Calculations on the (111) surface of Hf2NiP (P21/m) (no spin) with r²SCAN yield a surface energy per unit area of 1.9 J m⁻².

Calculations on Zr3Te (I-4) with r²SCAN yield an E_f of -0.6 eV atom⁻¹.

With r2SCAN+U, scaled to measurement, we obtain for Ca3Zn3Te2O12 (Ia-3d) a Mn²⁺ emission energy (r2SCAN+U) of 2.25 eV.

With r²SCAN, we obtain for SrZn₄O₅ (#186) (remark: or more) a highest hole effective mass in any crystal direction of 50 m0.

Calculations on YHf3N4 (Cmmm) with r²SCAN yield an average surface energy of the equilibrium crystal shape of 1.559 J m⁻², a fractional area of the dominant set of symmetry-equivalent faces on the Wulff polyhedron of 60 %, an equilibrium crystal shape (ECS) flatness of 1.02, an elongation of the Wulff shape of 1, a sphericity (Wulff construction) of 0.82 and a formation energy of a 5-nanometer particle of -1.735 eV atom⁻¹.

With r²SCAN, we obtain for CeNiRh₂B (#99) a K0 of 189 GPa.

With r2SCAN+rVV10, we obtain for Pb₂₃CoSn₈Te₃₂ (#8) a largest local moment of 2.39 Bohr magnetons, a saturation magnetization of 0.00 T and an energy of the lowest non-ferromagnetic order relative to the ferromagnetic state of -5 meV per magnetic atom.

With HSE06, we obtain for calcite-type indium orthoborate a computed lowest direct bandgap of 5.28 eV.